Calculated properties

DFT-r2SCAN predicts that rhombohedral C2TiZr in R-3m, No. 166 has a D_calc of 5.83 g/cm³, a decomposition energy (negative if stable) of 64 meV/atom, an energy of cohesion of 7.33 eV per atom and a total density of states (TDOS) at EF of 0.13 per eV per atom.
DFT-r2SCAN gives rhombohedral B6GaO18ScSr6 in R-3, No. 148 a D_calc of 4.33 g/cm³, a decomposition energy (negative if stable) of -11 meV/atom and an energy of cohesion of 6.35 eV per atom.
DFT-r2SCAN predicts that orthorhombic CRu2SiY in Cmcm, No. 63 has a D_calc of 7.36 g/cm³, a decomposition energy (negative if stable) of -75 meV/atom, an energy of cohesion of 6.49 eV per atom and a total density of states (TDOS) at EF of 0.45 per eV per atom.
r2SCAN+rVV10 gives monoclinic GaO3Si in C2/c, No. 15 a D_calc of 4.38 g/cm³, a decomposition energy (negative if stable) of 178 meV/atom and an energy of cohesion of 5.65 eV per atom.
DFT-r2SCAN gives trigonal InO3Si in P-31m, No. 162 a D_calc of 4.75 g/cm³, a decomposition energy (negative if stable) of 74 meV/atom and an energy of cohesion of 5.49 eV per atom.
DFT-r2SCAN predicts that hexagonal Hf5PdSb3 in P63/mcm, No. 193 has a D_calc of 12.27 g/cm³, a decomposition energy (negative if stable) of 10 meV/atom, an energy of cohesion of 5.45 eV per atom and a total density of states (TDOS) at EF of 0.58 per eV per atom.
DFT-r2SCAN gives cubic zirconium molybdate in P213, No. 198 a D_calc of 3.51 g/cm³, a decomposition energy (negative if stable) of 9 meV/atom and an energy of cohesion of 6.13 eV per atom. Experimentally, ZrMo2O8 (monoclinic, C2/c) has a density of 4.771 g/cm³ (powder, X-ray density, X-ray diffraction).
DFT-r2SCAN gives rock-salt scandium bismuthide (non-spin-polarized) a D_calc of 7.77 g/cm³, an energy of cohesion of 4.00 eV per atom and a total density of states (TDOS) at EF of 0.154 per eV per atom.
DFT-r2SCAN gives tetragonal AlNaTe2 in I4/mcm, No. 140 a D_calc of 4.31 g/cm³, a decomposition energy (negative if stable) of 12 meV/atom and an energy of cohesion of 3.13 eV per atom.
DFT-r2SCAN gives orthorhombic AlNO2Zn2 in Cmc21, No. 36 a D_calc of 5.00 g/cm³, a decomposition energy (negative if stable) of 10 meV/atom and an energy of cohesion of 4.53 eV per atom.
DFT-PBEsol gives monoclinic Mg32PbRh31Si32 in Cm, No. 8 a D_calc of 5.72 g/cm³, a decomposition energy (negative if stable) of 17 meV/atom and a total density of states (TDOS) at EF of 0.36 per eV per atom.
DFT-r2SCAN predicts that tetragonal calcium silicon nitride in I-42d, No. 122 (non-spin-polarized) has a D_calc of 3.33 g/cm³ and an energy of cohesion of 5.51 eV per atom.
DFT-r2SCAN predicts that rhombohedral Mg2MnO6W in R3, No. 146 has a D_calc of 5.90 g/cm³, a decomposition energy (negative if stable) of 14 meV/atom and an energy of cohesion of 5.72 eV per atom.
DFT-r2SCAN predicts that tetragonal AlCuHg2S4 in I-42m, No. 121 has a D_calc of 5.88 g/cm³, a decomposition energy (negative if stable) of 32 meV/atom and an energy of cohesion of 3.10 eV per atom.
r2SCAN+U gives triclinic BiCr7Nd8O24 in P-1, No. 2 a D_calc of 7.20 g/cm³ and a decomposition energy (negative if stable) of 71 meV/atom.
DFT-r2SCAN predicts that trigonal CaO8Zn7 in P3m1, No. 156 has a D_calc of 5.24 g/cm³, a decomposition energy (negative if stable) of 39 meV/atom and an energy of cohesion of 3.99 eV per atom.
DFT-PBEsol gives hexagonal GeNTi2 in P63/mmc, No. 194 a D_calc of 6.07 g/cm³, a decomposition energy (negative if stable) of -10 meV/atom and a total density of states (TDOS) at EF of 0.50 per eV per atom.
DFT-r2SCAN predicts that tetragonal Hf4NbSi4Zr in P4/m, No. 83 has a D_calc of 9.48 g/cm³, an energy of cohesion of 6.48 eV per atom and a total density of states (TDOS) at EF of 0.529 per eV per atom.
DFT-r2SCAN gives LiMgPdSn-type CoFeGeMn a D_calc of 8.82 g/cm³, a decomposition energy (negative if stable) of 129 meV/atom, an energy of cohesion of 4.20 eV per atom and a total density of states (TDOS) at EF of 0.48 per eV per atom.
DFT-r2SCAN predicts that Li2FePd3 in Cmmm has a D_calc of 8.07 g/cm³, a decomposition energy (negative if stable) of -1 meV/atom, an energy of cohesion of 3.68 eV per atom and a total density of states (TDOS) at EF of 0.30 per eV per atom.
DFT-r2SCAN predicts that monoclinic Ba3CaO8Pb2 in Pm, No. 6 has a D_calc of 6.92 g/cm³, a decomposition energy (negative if stable) of 72 meV/atom and an energy of cohesion of 4.77 eV per atom.
r2SCAN+rVV10 gives orthorhombic Ge3PbSe4 in Pmc21, No. 26 a D_calc of 6.19 g/cm³ and an energy of cohesion of 3.57 eV per atom.
r2SCAN+rVV10 predicts that hexagonal AlCa3Na3Sb4 in P63mc, No. 186 has a D_calc of 3.58 g/cm³, a decomposition energy (negative if stable) of -20 meV/atom and an energy of cohesion of 3.14 eV per atom.
DFT-PBEsol predicts that Zr6ON in R32 has a D_calc of 6.82 g/cm³, a decomposition energy (negative if stable) of 6 meV/atom and a total density of states (TDOS) at EF of 0.79 per eV per atom.
r2SCAN+rVV10 gives tetragonal In3Mg6Pd in P4/mmm, No. 123 a D_calc of 4.76 g/cm³, a decomposition energy (negative if stable) of 15 meV/atom, an energy of cohesion of 2.57 eV per atom and a total density of states (TDOS) at EF of 0.36 per eV per atom.
vdW-DF-cx gives BaCa17Ga18Se18S27 in P3m1 a D_calc of 3.70 g/cm³ and a decomposition energy (negative if stable) of 51 meV/atom.
DFT-r2SCAN predicts that orthorhombic BN2Ti4 in Cmcm, No. 63 has a D_calc of 4.98 g/cm³, a decomposition energy (negative if stable) of 26 meV/atom, an energy of cohesion of 6.37 eV per atom and a total density of states (TDOS) at EF of 0.36 per eV per atom.
r2SCAN+rVV10 predicts that orthorhombic NiTe2V in Pmna, No. 53 has a D_calc of 6.88 g/cm³, a decomposition energy (negative if stable) of 15 meV/atom, an energy of cohesion of 4.09 eV per atom and a total density of states (TDOS) at EF of 0.20 per eV per atom.
r2SCAN+rVV10 gives orthorhombic InNb2S4 in Imm2, No. 44 a D_calc of 4.67 g/cm³, a decomposition energy (negative if stable) of 31 meV/atom, an energy of cohesion of 5.19 eV per atom and a total density of states (TDOS) at EF of 0.37 per eV per atom.
DFT-r2SCAN gives CaY2O4 in Fd-3m a D_calc of 4.23 g/cm³, a decomposition energy (negative if stable) of 57 meV/atom and an energy of cohesion of 6.73 eV per atom.
DFT-PBEsol gives Nb3Al2C in P4132 a D_calc of 6.53 g/cm³, a decomposition energy (negative if stable) of -2 meV/atom and a total density of states (TDOS) at EF of 0.30 per eV per atom.
r2SCAN+rVV10 predicts that triclinic As4Se8Si in P1, No. 1 has a D_calc of 4.68 g/cm³, a decomposition energy (negative if stable) of 53 meV/atom and an energy of cohesion of 3.14 eV per atom.